First-principles data

α-quartz SiO2 (P3221), Sn on Si's site next to interstitial Cu, in its lowest form at each charge by DD-r2SCAN (remark: the supercell may bias an open shell's anisotropy; not checked against measurements) → lowest diagonal component of the elastic dipole tensor in its principal axes, for charge state +2 and a Fermi level at the valence band edge (positive if it swells the crystal) -2.6 eV, intermediate principal component of the defect elastic dipole in charge state +2, Fermi energy at the valence-band maximum, positive for a defect that expands the host 0.3 eV, maximum principal elastic dipole, charge +2, EF − E_VBM = 0 (positive for expansion) 10.2 eV
monoclinic HfO2 (P21/c), vanadium replacing Hf, charge -1, spin 1, about C1 symmetry, nucleus: O with 3 Hf at 2.12 to 2.18 Å and 1 V at 2.30 Å, 2.3 Å from the atom with the most spin by hybrid DFT (HSE06) → principal component of A(¹⁷O) with the smallest absolute value 0.36 MHz, intermediate-magnitude principal value of the ¹⁷O hyperfine tensor 0.94 MHz, largest-magnitude principal value of the ¹⁷O hyperfine tensor 3.09 MHz, core correction A1c to the ¹⁷O Fermi-contact hyperfine coupling -0.61 MHz